Computed values

When C-site Si (Si_C) in rhombohedral ZrTiCN in R3m, no. 160 (1 of 7 replaced) is calculated with GGA-PBEsol, the density of states within about 0.4 eV of the Fermi level is 0.317 states/eV per atom.

We ran optB88-vdW on Si-site In (In_Si) (10-fold site) in monoclinic TaTiGe2Si2 in C2, no. 5 (25% In substitution) and found that its density of states within about 0.4 eV of the Fermi level is 0.315 states/eV per atom.